We ran r2SCAN+rVV10 on zincblende ZnO with 2.08% Hf and 2.08% charge-compensating vacancies on the cation sublattice (stress-free, one quasi-random Zn46HfO48 cell) and found that its effective coordination number (ECN) of Zn is 4.0, its mean interatomic distance from Zn to its bonded neighbors is 1.964 Å, its effective coordination number (ECN) of Hf is 4.0, its mean interatomic distance from Hf to its bonded neighbors is 1.959 Å, its effective coordination number (ECN) of O is 3.9 and its mean interatomic distance from O to its bonded neighbors is 1.965 Å.

We ran r2SCAN+rVV10 on B3-type ZnO with cation-site occupancies of 8.33% Na and 8.33% Y (stress-free, one quasi-random Zn40Na4Y4O48 cell) and found that its effective coordination number (ECN) of Zn is 4.0, its mean interatomic distance from Zn to its bonded neighbors is 1.969 Å, its effective coordination number (ECN) of Y is 4.1, its mean interatomic distance from Y to its bonded neighbors is 2.149 Å, its effective coordination number (ECN) of Na is 3.9 and its mean interatomic distance from Na to its bonded neighbors is 2.238 Å.